With HSE06 ΔSCF on r2SCAN+rVV10 geometries, we obtain for a surface Hf atom (bonded to 6 O, and to C of the adsorbate; 1.4 Å below the adsorbate-free surface's top heavy atom) beside intact adsorbed AlMe3 on amorphous HfO2 with 6.7 OH per nm² (coverage 0.84 per nm²) (remark: its lab check passed, but had no case like this; one small patch, and a learned potential made the glass; its calibration, in a metal, may not carry over; a bond of the surface opens; less sure for a transition metal in a compound) a core-level Hf 4f7/2 binding energy (from the vacuum level of the adsorbate-free surface, calibrated to one measured line) of 21.43 eV.